DFT results

formula & symmetry & case & functional & effective volume of one added lithium atom [Å3] & total magnetic moment of the cell with one extra Li atom relative to the pristine cell [μ_B] \\
\hline
ordered Mg$_{0.2}$Hg$_{0.4}$Cd$_{0.4}$Te & I$\bar{4}$m2, No. 119 & Li interstitial & r2SCAN+rVV10 & 21.8 & 0.00 \\
orthorhombic trizirconium tetranitride & - & Li interstitial & r2SCAN meta-GGA & 5.1 & 0.00 \\
InIr$_2$O$_6$ & P2$_1$/m, No. 11 & Li interstitial & r2SCAN meta-GGA & 3.8 & 0.12 \\
aluminum orthotantalate & C2/m, No. 12 & Li interstitial & r2SCAN meta-GGA & 1.6 & 0.00 \\
baddeleyite (zirconium(IV) oxide) & - & Li interstitial & r2SCAN meta-GGA & 3.8 & 0.00 \\
ordered Mg$_{0.5}$Hg$_{0.5}$Se$_{0.5}$S$_{0.5}$ & R3m, No. 160 & Li interstitial & r2SCAN+rVV10 & 17.6 & 0.00 \\
Bi2Mg4O9 & P-3c1 & interstitial Li & r2SCAN meta-GGA & 6.8 & 0.00 \\
Ga$_2$MoO$_6$ & P4$_2$/mnm, No. 136 & Li interstitial & r2SCAN meta-GGA & 5.0 & 0.00 \\
ZnHfN$_2$ & P3m1, No. 156 & Li interstitial & r2SCAN meta-GGA & 3.9 & 0.00 \\
SrBiO$_3$ & P2$_1$/c, No. 14 & Li interstitial & r2SCAN meta-GGA & 11.3 & 0.00 \\
Ba$_5$Ga$_6$O$_{14}$ & Cmc2$_1$, No. 36 & Li interstitial & r2SCAN meta-GGA & 10.7 & 0.00 \\
ordered Ge$_{0.1875}$Si$_{0.8125}$ & P1, No. 1 & Li interstitial & r2SCAN meta-GGA & 3.8 & 0.00 \\
RuSi$_2$ & Cmce, No. 64 & Li interstitial & r2SCAN meta-GGA & 8.8 & 0.00 \\
yttrium cyanamide & C2/m, No. 12 & Li interstitial & r2SCAN meta-GGA & 2.5 & 0.00 \\
ScWN3 & R3c & interstitial Li & r2SCAN meta-GGA & 9.4 & 0.00 \\
ordered CdTe$_{0.8}$Se$_{0.2}$ & P3m1, No. 156 & Li interstitial & r2SCAN+rVV10 & 16.9 & 0.00 \\